polar orthorhombic ZrO2, Er substituting for Zr; r2SCAN; nearest-neighbor Er-O distance (charge state 0) 2.18 Å; Δr(Er) from the lattice site, q = 0 0.09 Å